Calculated properties

At the r2SCAN+rVV10 with HSE06 band edges level, a film of rhombohedral PdCoO2(01-12) on hexagonal GaN(0001)A (remark: this method failed a lab check: a barrier's change between two metals on one substrate) shows a φBn of 1.18 eV and a φBp of 2.02 eV.

According to PBEsol, Cu2Mg7S8 in P-3m1, no. 164 has an elastic shear modulus of 43 GPa and an elastic modulus (E) of 110 GPa.

At the r2SCAN+rVV10 level, a PtTe2 contact to 1L GaTe shows an energy per unit area to separate the interface into unrelaxed slabs of 0.292 J/m2, an interlayer spacing at the contact of 3.35 Å, a work function Φ of the contact of 4.41 eV and a sheet-induced vacuum level shift of -0.0843 eV.

According to r2SCAN+rVV10, Fm-3m Pt(100) on P4/mmm TiAl(001), fit 2 has a separation work of 7.52 J/m2, a shortest interatomic distance across the interface of 2.69 Å and a ΔΦ (Pt relative to TiAl) of 1.12 eV.